Calculated properties

Within transition-state theory on RPBE//r²SCAN+rVV10, the reaction Ge-H* + GaMe3 → Ge-Me* + GaHMe2 (ligand's swap with surface hydrogen) on Ge(100)-2×1 with both atoms of every dimer capped by a single H (lateral cell area of 1.28 nm²) (remark: not checked against measurements) is found to have a log10 of the rate of crossing the barrier in s⁻¹ (from the gas at 1 Torr, per free site, 100 °C) of -23.4, a log10 of the rate of crossing the barrier in s⁻¹ (from the gas at 1 Torr, per free site, 200 °C) of -18.6, a log10 of the rate of crossing the barrier in s⁻¹ (from the gas at 1 Torr, per free site, 300 °C) of -15.5 and a log10 of the rate of crossing the barrier in s⁻¹ (from the gas at 1 Torr, per free site, 400 °C) of -13.3.

The reaction O-SnBr3* + H2O → O-SnBr2(OH)* + HBr (co-reactant's ligand exchange; following O-H* + SnBr4 → O-SnBr3* + HBr; the grafted Sn is bonded to one O of the surface) on α-cristobalite SiO2(101) surface with 4.9 single silanol groups/nm² (lateral cell size 1.63 nm²) was studied in transition-state theory on rev-vdW-DF2//r²SCAN+rVV10 (remark: r2SCAN+rVV10 missed its lab check on barriers; the products lie above the transition state), where its log10 of the rate of crossing the barrier in s⁻¹ (from the gas at 1 Torr, per free site, 100 °C) equals -1.2, its log10 of the rate of crossing the barrier in s⁻¹ (from the gas at 1 Torr, per free site, 200 °C) equals -0.9, its log10 of the rate of crossing the barrier in s⁻¹ (from the gas at 1 Torr, per free site, 300 °C) equals -0.7, its log10 of the rate of crossing the barrier in s⁻¹ (from the gas at 1 Torr, per free site, 400 °C) equals -0.5, its log10 of the rate constant of crossing the barrier in s⁻¹ (from the adsorbed state, 100 °C) equals -0.1 and its log10 of the rate constant of crossing the barrier in s⁻¹ (from the adsorbed state, 200 °C) equals 2.4.